[r2SCAN] baddeleyite-type hafnium oxide, Si-N pair (Si_Hf–N_O), charge +3, at a 3-fold site of O, C1 symmetry, local vibrational mode: the only one (remark: its lab check passed, but had no case like this): harmonic vibrational frequency = 1011 1/cm, harmonic vibrational frequency with the defect's ¹⁴N replaced by ¹⁵N = 991 1/cm, harmonic frequency with the defect's ²⁸Si replaced by ³⁰Si = 1010 1/cm, harmonic frequency ω with an O atom 1.42 Å away from the defect's N labeled as ¹⁸O instead of ¹⁶O = 996 1/cm
[rev-vdW-DF2] Si(100)-(2×1) with coadsorbed NH2 and H (one pair per dimer, all NH2 along one edge of the dimer row), band of the symmetric Si-C stretch of CH3 bonded to Si (mixed with the bend of NH bonded to two Si; one mode per cell) at the reacting site after the step N-H* + SiMe3(NMe2) → N-SiMe3* + HNMe2, 1.2 nm² cell (remark: the product may have lower forms): harmonic frequency = 581 1/cm